Computed values

Within r²SCAN, Ac5Rh2 [C2/c] is found to have a density of 9.14 g/cc, a decomposition energy (negative if stable) of 21 meV per atom, a cohesive energy (E_coh) of 4.57 eV per atom and a density of states at the Fermi energy of 1.02 per eV per atom.

KMo4O6 [P4/mbm] (non-spin-polarized) was studied in r²SCAN, where its enthalpy of formation equals -1.92 eV per atom.

Fe4Rh3Pd [P4/mmm] was studied in r²SCAN, where its atomic volume equals 13.5 Å³ per atom.

Within r²SCAN+rVV10, SiS3 [P-1] is found to have an atomic volume of 25.3 Å³ per atom.

Within r²SCAN, C15 LaPt2 is found to have a modulus of rigidity of 65 GPa and a Young's modulus E of 171 GPa.

Within r²SCAN, by a search for non-collinear orders, YFePdAs2 [P3m1] is found to have a net magnetisation with non-collinear spins allowed of 0.00 μB per formula unit.

The (11-20) facet of PbSnS2 [R-3m] was studied in r²SCAN+rVV10 (remark: perhaps lowered by a distortion), where its surface energy equals 0.36 J/m2.

Within r²SCAN+U, Na2Mn3SiO6 [P-31m] is found to have a total magnetic moment per atom of 0.00 μB per atom.